Simulation summary

Compound	Symmetry	Case	experiment	Theory	Result
ε-HfH2	I4/mmm	+0.8% biaxial strain in the (001) plane	unstrained HfH2 (I4/mmm): density = 11.4 g/cm³; unstrained HfH2 (tetragonal, I4/mmm): a = 4.882 Å (298 K, face-centred tetragonal cell)	GGA-PBEsol	a 3.494 Å; lattice constant c 4.187 Å; density 11.73 g/cm3; average nearest-neighbor distance ⟨dNN⟩ 2.037 Å; minimum distance from H to its nearest neighbors 2.037 Å; maximum first-shell H–neighbour separation r_max 2.093 Å
chalcopyrite-type LiPN2	-	-	a = 4.566, c = 7.145 Å (tetragonal)	GGA-PBEsol	a 4.532 Å; lattice constant c 7.244 Å; density 2.943 g/cm3; average nearest-neighbor distance ⟨dNN⟩ 1.753 Å; minimum distance from P to its nearest neighbors 1.643 Å; maximum first-shell P–neighbour separation r_max 1.643 Å